Computed values

Crystal	Case	Functional	Remark	Result
Si(111) with one H on each top Si atom	etch step (*Si)SiH3 + HCl(g) → *SiH + SiH3Cl(g) (HCl breaking the last Si-Si back bond), 1.15 nm² cell	HSE06-D3(BJ)//r2SCAN+rVV10	r2SCAN+rVV10 missed its lab check on barriers	activation barrier (from the adsorbed state) 1.42 eV; transition-state energy (relative to the separated reactants) 1.25 eV; reverse barrier (from the adsorbed products) 1.93 eV; overall barrier (largest rise from any state to a later one, desorption included) 1.42 eV
a-SiO2 (4.1 OH/nm²)	etch step (*O)3Si(OH) + HCOOH(g) → (*O)2Si(OCHO)(OH) + *OH (HCOOH breaking the Si-O back bond), at the Si that starts bonded to O at 1.59, O at 1.62, O at 1.64 and O at 1.65 Å, whose 1.62 Å bond breaks, 1.45 nm² cell	HSE06-D3(BJ)//r2SCAN+rVV10	r2SCAN+rVV10 missed its lab check on barriers; one patch of a glass that a learned potential made; one site of one small amorphous model; the saddle may be that of another motion; the surface is metastable, as it has a lower form	activation barrier (from the adsorbed state) 1.50 eV; transition-state energy (relative to the separated reactants) 0.59 eV; reverse barrier 0.12 eV